DFT results

## baddeleyite (ZrO2), zinc-on-zirconium substitution (Zn_Zr), charge state -1, total spin 1/2, approximate point group C1
r2SCAN on HSE06 geometries results
remark: this charge is never the stable one
net spin on all the O atoms: 1.03 electrons
net spin on all the Zn atoms: 0.01 electrons
net spin on all the Zr atoms: -0.03 electrons